r2SCAN on HSE06 geometries predicts that the aluminum–magnesium complex (Al_Ga–Mg_Ga) in wurtzite GaN (space group No. 186) (charge 0, spin 1/2, about C1 symmetry, nucleus: Ga with 4 N at 1.90 to 1.96 Å, 1.9 Å from the atom with the most spin) (remark: may not be the lowest state of this charge; not fully relaxed; the cell is far too small for this state) has a nuclear quadrupole coupling constant (NQCC) of gallium-69 of -12.4 MHz and a net spin within the atom's Voronoi cell of -0.001 electrons.